[DFT-PBEsol] trigonal MgCd₂S₂Se [P3m1, #156]: lowest optical phonon at the zone centre (negative if imaginary) = 34.29 cm⁻¹
[revPBE+D3(BJ)] wurtzite AlSb [P63mc]: lowest optical phonon at the zone centre (negative if imaginary) = 44.29 cm⁻¹